GGA-PBEsol predicts that SnAuAgIn (P4₂/mmc) (remark: without LO-TO splitting) has a highest Γ-point phonon frequency of 137 cm⁻¹. GGA-PBEsol gives ordered Rb₀.₂₅K₀.₅Na₀.₂₅Cl (P2/m) (remark: without LO-TO splitting) a highest Γ-point phonon frequency of 173 cm⁻¹. GGA-PBEsol gives CaScTaCu2 (I-4m2) (remark: without LO-TO splitting) a highest Γ-point phonon frequency of 235 cm⁻¹. r²SCAN predicts that LuCo₄Au (F4̄3m) (remark: without LO-TO splitting) has a highest Γ-point phonon frequency of 279 cm⁻¹. HSE gives KCoO₂ (P4/nmm) (under biaxial strain of +2% in the (001) plane) (remark: not the ground state; doubtful: two programs disagree under PBEsol; without LO-TO splitting) a highest Γ-point phonon frequency of 813 cm⁻¹. PET-MAD-S 1.6 (machine-learned potential) gives La₂AlTe (Cmcm) (same cell size and shape as La₂InTe) (remark: without LO-TO splitting) a highest Γ-point phonon frequency of 202 cm⁻¹. MACE-MPA-0 (machine-learned potential) predicts that LaIr₂Al₃ (P6/mmm) (remark: without LO-TO splitting) has a highest Γ-point phonon frequency of 294 cm⁻¹. rigid-ion Morse (force field) gives ZnZrO₃ (zinc zirconate) (R3c) (remark: without LO-TO splitting) a highest Γ-point phonon frequency of 866 cm⁻¹. DFT-LDA gives RbPbI₃ (rubidium triiodoplumbate) (I4/mcm) (remark: without LO-TO splitting) a highest Γ-point phonon frequency of 122 cm⁻¹. HSE gives ScCoNiB₂ (I4̄m2) (remark: without LO-TO splitting) a highest Γ-point phonon frequency of 563 cm⁻¹. GGA-PBEsol gives GeSn₆C (P3m1) (under biaxial strain of -1.2% in the (0001) plane) (remark: without LO-TO splitting) a highest Γ-point phonon frequency of 508 cm⁻¹. GGA-PBEsol gives Mg₂Pd (I4/mmm) (remark: without LO-TO splitting) a highest Γ-point phonon frequency of 308 cm⁻¹. r²SCAN predicts that ordered SnSi₁.₅Ge₀.₅C₂ (P3m1) (remark: without LO-TO splitting) has a highest Γ-point phonon frequency of 819 cm⁻¹. GGA-PBEsol predicts that Cu2SiO4 (I-42d) (+1.6% biaxial strain in the (001) plane) (remark: doubtful; without LO-TO splitting) has a highest Γ-point phonon frequency of 849 cm⁻¹. r²SCAN predicts that Cu₂CdSiSe₃Te (Cm) (remark: without LO-TO splitting) has a highest Γ-point phonon frequency of 393 cm⁻¹. r²SCAN gives ordered Cd₀.₄Zn₀.₆S₀.₄Se₀.₆ (R3m) (under biaxial strain of -1% in the (112̄0) plane) (remark: without LO-TO splitting) a highest Γ-point phonon frequency of 330 cm⁻¹.